We ran PBEsol on r2SCAN geometries on an extra Mg atom in amorphous W4N (relaxed from the largest voids, mean over sites) (remark: the same calculation in r2SCAN missed its lab check; a learned potential made the glass; other atoms move most in some hops; the glass settled further at some sites; single hops understate the barrier to diffusion) and found that its barrier of the easiest single hop is 1.23 eV and its solution energy at the easiest hop's saddle (against bulk Mg) is 2.51 eV.
We ran RPBE on r2SCAN geometries on an added Sb atom in a-Ni50Zr50 (relaxed from the largest voids, mean over sites) (remark: the same calculation in r2SCAN missed its lab check; a learned potential made the glass; single hops understate the barrier to diffusion) and found that its barrier of the easiest single hop is 0.94 eV.